First-principles data

Calculations on SnAsSe3 in R3m with r2SCAN+D3(BJ) yield an electronic DOS in a window of about ±0.2 eV centered on the Fermi energy of 0.481 states/eV per atom.